Computed values

Formula & Space group & Theory & Remark & top zone-centre optical mode [cm⁻¹] \\
\hline
AlIn₂N₂Sb & P3m1 & HSE06 & without LO-TO splitting & 622 \\